Crystal, System, Functional, Remark, "Core-level Ge 3d5/2 binding energy (from the vacuum level of the adsorbate-free surface, calibrated to one measured line) [eV]", Core-level Ge 3d5/2 binding-energy shift (relative to the substrate's own line) [eV]
clean Ge(100)-p(2×2) with buckled dimers, "surface Ge atom (bonded to 3 Ge, and to N of the adsorbate; 0.3 Å below the adsorbate-free surface's top heavy atom) beside the adsorbed product of the step SiH3(NiPr2) → SiH3* + NiPr2*, surface coverage 0.78 nm⁻²", PBEsol ΔSCF on r2SCAN+rVV10 geometries, "its lab check passed, but had no case like this; a 3p hole stands in for the 3d one; the product may have lower forms", 34.20, 0.38
p(2×2) asymmetric-dimer phase of clean Si0.5Ge0.5(100), "surface Ge atom (bonded to 3 Si, and to C of the adsorbate; 0.6 Å below the adsorbate-free surface's top heavy atom) beside intact adsorbed CO2, surface coverage 0.82 nm⁻²", PBEsol ΔSCF on r2SCAN+rVV10 geometries, one random arrangement of the alloy; a 3p hole stands in for the 3d one, 33.97, 0.04